Computed values

As2B4NP (P-4m2) by MACE-MPA-0 (machine-learned potential) (remark: doubtful: it relaxed to a cell whose proportions differ from the given one's by over 8%) => Hill shear modulus 90.94 GPa, aggregate Young's modulus Y (VRH) 232.3 GPa, elastic constant C11 270.8 GPa, elastic constant C12 72.92 GPa, elastic constant C13 146.3 GPa, elastic constant C33 332.8 GPa
Cu3Ni2Ru (Pm), biaxial ε_∥ = +1%, (010) plane by HSEsol => calculated bandgap 0.00 eV
TaTi2Se4Te2 (P3m1), -1% biaxial strain in the (0001) plane by r2SCAN+D3(BJ) (remark: doubtful: the average over energy may be far from the value at the Fermi level itself, and can even change the other way) => density of electronic states g(E) within roughly 0.2 eV on either side of the Fermi level 0.684 states/eV per atom
Co3HgZn2Zr3 (Amm2), Amm2 ordering, 33% unlike pairs by DFT-HSE06 => calculated bandgap 0.00 eV